Calculations on cubic ZnGa2 (Fm-3m) with optB88-vdW yield a volume of 19.1 Å3/atom.
Calculations on tetragonal PtPd2Li (P4/mmm) with HSE06 yield a calculated bandgap energy of 0.00 eV.
Calculations on NiAs-type BaO (P63/mmc) with AM05 yield a volume of 20.2 Å3/atom.
With GGA-PBEsol, we obtain for TiCuAl4 (Cmmm) an average DOS within approximately ±0.2 eV of the Fermi level of 0.533 states/eV per atom, a Voigt–Reuss–Hill shear modulus of 42.34 GPa, a Young's modulus E in the Hill approximation of 109.1 GPa, a VRH Poisson's ratio of 0.289, a polycrystalline longitudinal sound velocity of 6.464 km s⁻¹ and a polycrystalline transverse sound velocity of 3.523 km s⁻¹.
Calculations on rhombohedral Ga2Al2As3Bi (R3m) with r²SCAN (remark: doubtful) yield a c-axis component of the lattice thermal conductivity tensor at room temperature of 6.914 W m-1 K-1.
Calculations on rhombohedral ordered LiTa0.5Nb0.5O3 (R3) with PET-OMAD-S (machine-learned potential) yield a polycrystalline transverse sound velocity of 3.575 km s⁻¹ and a Debye temperature from elastic constants of 538.6 K.
Calculations on tetragonal Cs2TeBr4I2 (I4/mmm) with WC (remark: doubtful: it includes the strain energy of another functional's geometry) yield a formation energy per atom of -1.15 eV atom⁻¹.
With PBEsol+SOC, we obtain for monoclinic Sn2GePb5 (Pm) (+4.5% biaxial strain in the (001) plane) an average DOS within approximately ±0.2 eV of the Fermi level of 0.205 states/eV per atom.
Calculations on tetragonal CaPd2P4 (I4/mmm) with GGA-PBEsol yield a formation energy per atom of -0.62 eV atom⁻¹.
With GGA-PBEsol, we obtain for monoclinic ZrTiC (C2/m) a λ of 0.333 and a 300 K electron mean free path of 5.650 nm.
Calculations on orthorhombic In5As3S2O (Pmm2) with HSE12 yield an electron effective mass of 0.12 m_0.
With MACE-MPA-0 (machine-learned potential), we obtain for hexagonal ZrNbMoN3 (P6322) an elastic tensor component C44 of 113.8 GPa, a VRH Poisson's ratio of 0.341, a polycrystalline longitudinal sound velocity of 7.769 km s⁻¹, a polycrystalline transverse sound velocity of 3.814 km s⁻¹ and a Debye temperature from elastic constants of 570.3 K.
With HISS, we obtain for orthorhombic NbCoMo4 (Cmm2) (+1.6% biaxial strain in the (001) plane) a calculated bandgap energy of 0.00 eV.
With r²SCAN, we obtain for tetragonal Ta3Nb4 (I4/mmm) (-0.8% biaxial strain in the (001) plane) a lowest zone-center optical phonon frequency (negative if imaginary) of 37.61 1/cm.
With LDA, we obtain for tetragonal HfMnGa (I4mm) a volume of 14.6 Å3/atom.
Calculations on Hf6Nb2MoIn3 (Cmmm) with GGA-PBEsol yield a calculated bandgap energy of 0.00 eV.